DFT results

Task: estimate the PBEsol result for Li3NaH4 (No. 47) (biaxially strained by +0.75% in the (100) plane).
Answer: volume 9.6 Å³/atom

Task: estimate the PBEsol result for CdSiN2 (No. 160) (biaxially strained by +0.5% in the (0001) plane).
Answer: calculated band gap 0.00 eV

Task: estimate the LDA result for HfGeO4 (No. 119) (lattice parameters set to HfTiO4 values).
Answer: calculated band gap 2.97 eV

Q: What does PBE+U give for NaCoS2O8 (Pnnm)?
A: The largest spin moment on one atom is 2.030 μB.